PBEsol on HSE06 geometries predicts that a pair made of a F-on-O substitution and a vacancy on the La sublattice (F_O–V_La) in hexagonal lanthanum sesquioxide (P-3m1) (charge -3, spin 1/2, on the O site with 4 La at a mean 2.39 Å, about Cs symmetry, nucleus: La with 7 O at 2.35 to 2.80 Å, 3.76 Å from the atom with the most spin, mean of 2 alike) (remark: hardly checked against measurements for such a metal; the orbital term is left out, and may be large; the isotropic part lacks core polarization) has an isotropic ¹³⁹La hyperfine coupling a of -2.75 MHz and an axial ¹³⁹La hyperfine coupling b (A∥ = a + 2b) of 3.88 MHz.